{"compound": "Zn2SnO4 (P4122) with W on 12.5% of the Sn sites (1.5×10²¹ cm⁻³)", "system": "periodic array of neutral dopants, at the undoped r2SCAN lattice, no spin-orbit coupling", "method": "DFT (r2SCAN)", "remark": "the same calculation in HSE06 missed its lab check; dopant states pin the Fermi level, so the carrier count is an estimate", "rise of the absorption edge (undoped host with as many electrons in rigid bands) [eV]": 0.583, "optical effective mass (undoped host with as many electrons in rigid bands) [m_e]": 0.333, "unscreened plasma energy (undoped host with as many electrons in rigid bands) [eV]": 1.13}
{"compound": "Se-doped GaSb (F-43m, 2.7×10²⁰ cm⁻³, 1.56% of Sb sites substituted)", "system": "ordered doping with neutral centers, lattice parameters constrained to undoped r2SCAN+rVV10 values, excluding spin-orbit coupling", "method": "TASK on r²SCAN geometries", "remark": "the same calculation in HSE06 missed its lab check", "rise of the absorption edge (undoped host with as many electrons in rigid bands) [eV]": 0.464, "optical effective mass (undoped host with as many electrons in rigid bands) [m_e]": 0.160, "unscreened plasma energy (undoped host with as many electrons in rigid bands) [eV]": 1.54}
{"compound": "Te-doped InSb (F-43m, 4.5×10²⁰ cm⁻³, 3.12% of Sb sites substituted)", "system": "ordered doping with neutral centers, lattice parameters constrained to undoped r2SCAN+rVV10 values, excluding spin-orbit coupling", "method": "LAK on r²SCAN geometries", "remark": "the same calculation in HSE06 missed its lab check; the sampled k-points may miss some valleys", "rise of the absorption edge (undoped host with as many electrons in jellium) [eV]": 0.930, "optical effective mass (undoped host with as many electrons in jellium) [m_e]": 0.185, "unscreened plasma energy (undoped host with as many electrons in jellium) [eV]": 1.83}
{"compound": "bulk ZnTe (F-43m) in which Na substitutes for 6.25% of the Zn (N_Na = 1.1×10²¹ cm⁻³)", "system": "ordered doping with neutral centers, lattice parameters constrained to undoped r2SCAN+rVV10 values, excluding spin-orbit coupling", "method": "HSE06 on r²SCAN geometries", "remark": "this method missed its lab check", "rise of the absorption edge (undoped host with as many holes in rigid bands) [eV]": 0.465, "optical effective mass (undoped host with as many holes in rigid bands) [m_e]": 0.533, "unscreened plasma energy (undoped host with as many holes in rigid bands) [eV]": 1.70}